Calculated properties

Calculations on a two-dimensional crystal of ordered AuBr0.5I0.5 [No. 101] (thickness 1 layer) with PET-OMat-S+D3(BJ) (machine-learned potential) yield a cleavage energy E_cl of 0.32 J m-2.
Calculations on Zn(Ga) (next to 4 As) in Ga2Al4As5Sb [No. 146] (on 1 of 8 sublattice sites) with HSE06 (remark: doubtful: it includes the strain energy of another functional's geometry) yield a substitutional energy of 1.03 eV.
With PET-OMAD-S (machine-learned potential), we obtain for CsAgCdTe2 [No. 119] a cell volume per atom of 32.3 A^3/atom.
With r²SCAN+SOC, we obtain for the (110) surface of MgIrAgIn [F-43m] (4.6 Å film) a workfunction of 3.96 eV.
Calculations on a two-dimensional crystal of PtSSe [No. 164] (3 layers thick) with r²SCAN+D3(BJ) yield a nearest-neighbor distance averaged over all atoms of 2.438 Å, an out-of-plane distance between the outermost atoms of 13.14 Å and an average interlayer spacing of 5.291 Å.
With r2SCAN, we obtain for N(i)^× in MgRhIn2 [No. 63] (24-atom simulation cell) a maximum host-atom displacement of 0.217 Å.
Calculations on YInGaN3 [P21] with PBEsol yield a bulk elastic modulus of 141 GPa.
With optB86b-vdW, we obtain for FePd4Pt4 [No. 12] a density of states N(E) averaged over approximately E_F ± 0.4 eV of 1.224 states/eV per atom, a spin polarization near E_F of -5.56 % and a largest local magnetic moment (spin contribution) of 3.176 Bohr magnetons.
Calculations on Ge(Ga) (site 4 of 7) in Ga7P3As4 [No. 44] (on 1 of 14 sublattice sites) with HSE06 yield a substitutional energy of 1.90 eV.
With HISS, we obtain for Sr3In4Al2 [No. 12] a calculated energy gap of 0.00 eV.
Calculations on the (1 1 0) facet of Ag4CuZn5 [No. 123] (8.4 Å thick) with vdW-DF3-opt2 yield a calculated energy gap of 0.00 eV.
With HSE06+D3, we obtain for Hf4ZrS9Se [P3m1] a calculated largest E_g near the Fermi energy of 1.154 eV and a calculated electronic gap between occupied and empty levels of 1.154 eV.
With HSE06, we obtain for ordered In0.5Ga1.5AlN2P [No. 5] (remark: doubtful: it includes the strain energy of another functional's geometry) a ΔH_f of -0.44 eV per atom.
With HSE06, we obtain for ordered Sn0.125Ge0.625Si0.25 [No. 156] a density of states N(E) averaged over approximately E_F ± 0.4 eV of 0.044 states/eV per atom.
With r²SCAN+D3(BJ)-ATM, we obtain for a neutral W-on-Se antisite (site 3 of 4) in Nb2WMoSe8 [P-6m2] (36-atom cell, from the pure elements) (remark: doubtful: it includes the strain energy of another functional's geometry) a formation energy E_f of 4.90 eV.
With LDA, we obtain for Ru2CuAl3 [Pmma] (remark: doubtful: it includes the strain energy of another functional's geometry) a ΔH_f of -0.55 eV per atom.